Computed values

crystal	space group	case	method	remark	result
AlS<sub>3</sub>Y	Pm-3m, cubic	P = 2.5 GPa	LDA	-	density of electronic states g(E) within roughly 0.2 eV on either side of the Fermi level 0.136 states/eV per atom
FeSb<sub>2</sub>	Pnnm, orthorhombic	-	r²SCAN	-	density of electronic states g(E) within roughly 0.2 eV on either side of the Fermi level 0.399 states/eV per atom; degree of spin polarisation around E<sub>F</sub> -58.74 %; largest on-site spin moment 1.463 μ_B
PtFe2	P-3m1	-	LDA	-	density of electronic states g(E) within roughly 0.2 eV on either side of the Fermi level 1.231 states/eV per atom; mean Fermi speed 2.587 10⁵ m/s; degree of spin polarisation around E<sub>F</sub> -65.54 %; largest on-site spin moment 2.638 μ_B
MoN<sub>2</sub>Zr	R-3m, rhombohedral	sheared by +5.4% between the [11-20] and [0001] axes	GGA-PBEsol	-	density of electronic states g(E) within roughly 0.2 eV on either side of the Fermi level 0.552 states/eV per atom; mean Fermi speed 4.723 10⁵ m/s
Ni<sub>2</sub>Si	P-62m, hexagonal	at the lattice parameters of Pt<sub>2</sub>Si	GGA-PBEsol	-	density of electronic states g(E) within roughly 0.2 eV on either side of the Fermi level 0.378 states/eV per atom
Pb2ZrNbO6	P4/mmm	+3% uniaxial strain along [110], other dimensions held	GGA-PBE	-	density of electronic states g(E) within roughly 0.2 eV on either side of the Fermi level 0.337 states/eV per atom
Co<sub>2</sub>Hf	Fd-3m, cubic	-	revTPSS	-	density of electronic states g(E) within roughly 0.2 eV on either side of the Fermi level 1.335 states/eV per atom
Ge<sub>3</sub>Ni<sub>2</sub>PdTaTi<sub>2</sub>	Amm2, orthorhombic	(001) in-plane biaxial strain of +0.75%	GGA-PBEsol	doubtful: the average over energy may be far from the value at the Fermi level itself, and can even change the other way	density of electronic states g(E) within roughly 0.2 eV on either side of the Fermi level 0.533 states/eV per atom
TaZrCN	Pmm2	at 4 GPa	revPBE	-	density of electronic states g(E) within roughly 0.2 eV on either side of the Fermi level 0.771 states/eV per atom; mean Fermi speed 3.032 10⁵ m/s
Fe4CdB4Pb	Cmmm	-	GGA-PBE	-	density of electronic states g(E) within roughly 0.2 eV on either side of the Fermi level 0.568 states/eV per atom; degree of spin polarisation around E<sub>F</sub> 0.69 %; largest on-site spin moment 1.164 μ_B
NSiTaV	R3m, rhombohedral	P = 1.5 GPa	GGA-PBE	-	density of electronic states g(E) within roughly 0.2 eV on either side of the Fermi level 0.885 states/eV per atom; mean Fermi speed 3.061 10⁵ m/s
CoAuZn2	P4/mmm	-	GGA-PBEsol	-	density of electronic states g(E) within roughly 0.2 eV on either side of the Fermi level 0.451 states/eV per atom; mean Fermi speed 4.395 10⁵ m/s; degree of spin polarisation around E<sub>F</sub> 13.97 %; largest on-site spin moment 0.226 μ_B
TiVCl6	P-31m	-	PBE+D3(BJ)	-	density of electronic states g(E) within roughly 0.2 eV on either side of the Fermi level 0.655 states/eV per atom; degree of spin polarisation around E<sub>F</sub> 72.16 %; largest on-site spin moment 1.848 μ_B
Nb	Im-3m, cubic	-	LDA	-	density of electronic states g(E) within roughly 0.2 eV on either side of the Fermi level 1.452 states/eV per atom; mean Fermi speed 5.830 10⁵ m/s
GePd<sub>2</sub>Pt<sub>2</sub>Si<sub>3</sub>	Pm, monoclinic	-	r²SCAN	-	density of electronic states g(E) within roughly 0.2 eV on either side of the Fermi level 0.250 states/eV per atom
Ga2NP	R3m	at 12 GPa	LDA	-	density of electronic states g(E) within roughly 0.2 eV on either side of the Fermi level 0.072 states/eV per atom
MgPbSe<sub>2</sub>	P-6m2, hexagonal	-	PBE+D3(BJ)	doubtful	density of electronic states g(E) within roughly 0.2 eV on either side of the Fermi level 0.238 states/eV per atom
Ca<sub>2</sub>MgPdZn	Imm2, orthorhombic	-	GGA-PBEsol	-	density of electronic states g(E) within roughly 0.2 eV on either side of the Fermi level 0.587 states/eV per atom
BiSeTeY	R3m, rhombohedral	-	GGA-PBE	-	density of electronic states g(E) within roughly 0.2 eV on either side of the Fermi level 0.502 states/eV per atom; mean Fermi speed 4.208 10⁵ m/s
Cd<sub>2</sub>OTe	P3m1, trigonal	P = 1 GPa	PBEsol+D3(BJ)	-	density of electronic states g(E) within roughly 0.2 eV on either side of the Fermi level 0.256 states/eV per atom
BiO<sub>6</sub>Pb<sub>2</sub>Ti	Fm-3m, cubic	-	r²SCAN	-	density of electronic states g(E) within roughly 0.2 eV on either side of the Fermi level 0.193 states/eV per atom
SrAl2Si2	P-3m1	+3% biaxial strain in the (0001) plane	GGA-PBE	-	density of electronic states g(E) within roughly 0.2 eV on either side of the Fermi level 0.172 states/eV per atom; E(ε) − E(0) 16.85 meV per atom; average in-plane stress (tensile positive) 3.716 GPa
In<sub>5</sub>PdSn<sub>2</sub>	Pmm2, orthorhombic	-	LDA	-	density of electronic states g(E) within roughly 0.2 eV on either side of the Fermi level 0.401 states/eV per atom
VOTe	Pmn21	on the lattice of TaOTe	r²SCAN	-	density of electronic states g(E) within roughly 0.2 eV on either side of the Fermi level 0.630 states/eV per atom; degree of spin polarisation around E<sub>F</sub> 66.09 %; largest on-site spin moment 1.533 μ_B